Q: What does transition-state theory on r2SCAN+rVV10 give for 1,2-ethanedithiol adsorbed on a-SiO₂ with a surface OH coverage of 4.1 per nm² (slab cell with a surface area of 1.45 nm²) (remark: not checked against measurements; one patch of a glass that a learned potential made; the slab has a lower form)?
A: The k_B T² d ln k_des/dT for molecular desorption at 250 °C is 0.78 eV, the log₁₀ of the Arrhenius prefactor for desorption of the intact molecule, in s⁻¹, at 250 °C is 16.5, the log10 of the first-order rate constant for molecular desorption in s⁻¹ at 150 °C is 7.2, the log10 of the first-order rate constant for molecular desorption in s⁻¹ at 250 °C is 9.0, the log10 of the first-order rate constant for molecular desorption in s⁻¹ at 350 °C is 10.2 and the log10 of the first-order rate constant for molecular desorption in s⁻¹ at 450 °C is 11.1.